amorphous oxide of In and Zn in the atomic ratio 1:5, Zn atom (bonded to 4 O; 3.92 Å from the defect) at interstitial H (charge -1; as H on metal; nearest metals In at 1.8 Å, Zn at 2.7 Å, In at 2.8 Å, Zn at 2.9 Å and Zn at 2.9 Å); r2SCAN meta-GGA (remark: not checked against measurements; a learned potential made the glass; usually not the lowest form at this charge; includes a lasting rearrangement of the glass; without the cell's charged background, about 0.2 eV higher per unit of positive charge; with the core hole its sign may differ); Zn 1s binding energy shift without final-state effects, relative to the Zn average in the defect-free film: 0.06 eV; initial-state contribution to the Zn 1s binding energy shift, referenced to the same atom with no defect present: -0.05 eV
amorphous oxide of In and Zn in the atomic ratio 1:3, Zn atom (neighbours O at 2.04, 2.07, 2.09, 2.12 and 2.12 Å; nearest metal Zn at 2.99 Å), defect-free quenched configuration #7; r2SCAN meta-GGA (remark: not checked against measurements; a learned potential made the glass); Zn 1s binding energy shift without final-state effects, relative to the Zn average in the defect-free film: -0.14 eV
amorphous Ga-Zn oxide (Ga:Zn = 1:5), Zn atom (with a share of the trapped electrons; neighbours O at 1.92, 1.94 and 2.01 Å; nearest metal Zn at 2.47 Å; 4.43 Å from the defect) at interstitial H (charge -1; as a hydroxyl; nearest metals Ga at 2.2 Å, Ga at 2.5 Å, Zn at 2.6 Å, Zn at 2.6 Å and Zn at 2.9 Å); r2SCAN meta-GGA (remark: not checked against measurements; a learned potential made the glass; it may ionize in a larger cell; metals trap two of the electrons, and in HSE06 such forms are almost never as stable as charge +1; without the cell's charged background, about 0.2 eV higher per unit of positive charge; with the core hole its sign may differ); Zn 1s binding energy shift without final-state effects, relative to the Zn average in the defect-free film: 0.43 eV; initial-state contribution to the Zn 1s binding energy shift, referenced to the same atom with no defect present: 0.40 eV
non-crystalline In–Ga–Zn oxide with [In]:[Ga]:[Zn] = 1:3:6, Zn atom (bonded to 4 O; 2.67 Å from the defect) at interstitial H (charge -1; as a hydroxyl; nearest metals Zn at 2.2 Å, Zn at 2.4 Å, Ga at 2.4 Å, Zn at 2.7 Å and Zn at 2.8 Å); r2SCAN meta-GGA (remark: not checked against measurements; a learned potential made the glass; metals trap two of the electrons, and in HSE06 such forms are almost never as stable as charge +1; includes a lasting rearrangement of the glass; without the cell's charged background, about 0.2 eV higher per unit of positive charge; with the core hole its sign may differ); Zn 1s binding energy shift without final-state effects, relative to the Zn average in the defect-free film: -0.02 eV; initial-state contribution to the Zn 1s binding energy shift, referenced to the same atom with no defect present: 0.04 eV
non-crystalline In–Ga–Zn oxide with [In]:[Ga]:[Zn] = 5:1:6, Zn atom (bonded to 4 O; 3.93 Å from the defect) at an O vacancy holding one H (charge -1; as H on metal; the missing O was bonded to 2 In and 1 Ga; nearest metals Ga at 1.6 Å, In at 1.7 Å, In at 2.4 Å, Zn at 3.3 Å and Zn at 3.7 Å); r2SCAN meta-GGA (remark: not checked against measurements; a learned potential made the glass; it may ionize in a larger cell; metals trap two of the electrons, and in HSE06 such forms are almost never as stable as charge +1; without the cell's charged background, about 0.2 eV higher per unit of positive charge; with the core hole its sign may differ); Zn 1s binding energy shift without final-state effects, relative to the Zn average in the defect-free film: 0.02 eV; initial-state contribution to the Zn 1s binding energy shift, referenced to the same atom with no defect present: -0.26 eV
non-crystalline In–Ga–Zn oxide with [In]:[Ga]:[Zn] = 2:1:2, Zn atom (bonded to 4 O; 3.68 Å from the defect) at an O vacancy holding one H (charge +1; as H on metal; the missing O was bonded to 3 In and 1 Zn; nearest metals In at 1.8 Å, Zn at 2.0 Å, In at 2.2 Å, Ga at 3.5 Å and Zn at 3.7 Å); r2SCAN meta-GGA (remark: not checked against measurements; a learned potential made the glass; includes a lasting rearrangement of the glass; without the cell's charged background, about 0.2 eV higher per unit of positive charge; with the core hole its sign may differ); Zn 1s binding energy shift without final-state effects, relative to the Zn average in the defect-free film: -0.17 eV; initial-state contribution to the Zn 1s binding energy shift, referenced to the same atom with no defect present: -0.21 eV
non-crystalline In–Ga–Zn oxide with [In]:[Ga]:[Zn] = 2:1:3, Zn atom (bonded to 4 O and 1 H; to 4 O without the defect; 1.80 Å from the defect) at two interstitial H from a split H2 (charge 0; as one H on metal and a hydroxyl; the metals nearest to either H are Zn at 1.7 Å, Zn at 1.8 Å, Zn at 2.2 Å, In at 2.6 Å and In at 2.8 Å); r2SCAN meta-GGA (remark: not checked against measurements; a learned potential made the glass; with the core hole its sign may differ); Zn 1s binding energy shift without final-state effects, relative to the Zn average in the defect-free film: -0.21 eV; initial-state contribution to the Zn 1s binding energy shift, referenced to the same atom with no defect present: -0.04 eV
amorphous In-Zn oxide (In:Zn = 1:2), Zn atom (bonded to 4 O; 3.26 Å from the defect) at an O vacancy (charge 0; the missing O was bonded to 2 In and 2 Zn; nearest metals Zn at 2.1 Å, Zn at 2.2 Å, In at 2.3 Å, In at 2.6 Å and Zn at 3.3 Å); r2SCAN meta-GGA (remark: not checked against measurements; a learned potential made the glass; with the core hole its sign may differ); Zn 1s binding energy shift without final-state effects, relative to the Zn average in the defect-free film: 0.17 eV; initial-state contribution to the Zn 1s binding energy shift, referenced to the same atom with no defect present: 0.09 eV
amorphous In-Zn oxide (In:Zn = 1:1), Zn atom (bonded to 3 O; to 4 O without the defect; 3.42 Å from the defect) at an O vacancy with one H 3.6 Å away (charge -1; as H on metal; the missing O was bonded to 1 In and 3 Zn; the metals nearest to the vacant site are In at 2.0 Å, Zn at 2.1 Å, In at 2.4 Å, In at 2.6 Å and Zn at 3.1 Å); r2SCAN meta-GGA (remark: not checked against measurements; a learned potential made the glass; it may ionize in a larger cell; metals trap two of the electrons, and in HSE06 such forms are almost never as stable as charge +1; without the cell's charged background, about 0.2 eV higher per unit of positive charge; with the core hole its sign may differ); Zn 1s binding energy shift without final-state effects, relative to the Zn average in the defect-free film: 0.81 eV; initial-state contribution to the Zn 1s binding energy shift, referenced to the same atom with no defect present: 0.50 eV
amorphous InGaZnO$_{4}$, Zn atom (bonded to 5 O; 2.72 Å from the defect) at an O vacancy holding one H (charge -1; as H on metal; the missing O was bonded to 2 In and 1 Zn; nearest metals In at 1.8 Å, In at 1.9 Å, Zn at 2.2 Å, Ga at 2.8 Å and Ga at 3.0 Å); r2SCAN meta-GGA (remark: not checked against measurements; a learned potential made the glass; the structure isn't a minimum in HSE06; it may ionize in a larger cell; metals trap two of the electrons, and in HSE06 such forms are almost never as stable as charge +1; without the cell's charged background, about 0.2 eV higher per unit of positive charge; with the core hole its sign may differ); Zn 1s binding energy shift without final-state effects, relative to the Zn average in the defect-free film: 0.01 eV; initial-state contribution to the Zn 1s binding energy shift, referenced to the same atom with no defect present: -0.04 eV
non-crystalline In–Ga–Zn oxide with [In]:[Ga]:[Zn] = 1:3:2, Zn atom (bonded to 5 O; 3.77 Å from the defect) at an O vacancy (charge +2; the missing O was bonded to 2 In, 1 Ga and 1 Zn; nearest metals Zn at 2.2 Å, In at 2.3 Å, In at 2.3 Å, Ga at 2.9 Å and Ga at 3.2 Å); r2SCAN meta-GGA (remark: not checked against measurements; a learned potential made the glass; without the cell's charged background, about 0.2 eV higher per unit of positive charge; with the core hole its sign may differ); Zn 1s binding energy shift without final-state effects, relative to the Zn average in the defect-free film: 0.28 eV; initial-state contribution to the Zn 1s binding energy shift, referenced to the same atom with no defect present: 0.14 eV
amorphous oxide of In and Zn in the atomic ratio 2:1, Zn atom (bonded to 4 O; to 5 O without the defect; 3.71 Å from the defect) at an O vacancy holding one H (charge +1; as H on metal; the missing O was bonded to 4 In; nearest metals In at 2.1 Å, In at 2.2 Å, In at 2.4 Å, In at 2.8 Å and Zn at 3.7 Å); r2SCAN meta-GGA (remark: not checked against measurements; a learned potential made the glass; the structure isn't a minimum in HSE06; without the cell's charged background, about 0.2 eV higher per unit of positive charge; with the core hole its sign may differ); Zn 1s binding energy shift without final-state effects, relative to the Zn average in the defect-free film: 0.14 eV; initial-state contribution to the Zn 1s binding energy shift, referenced to the same atom with no defect present: 0.14 eV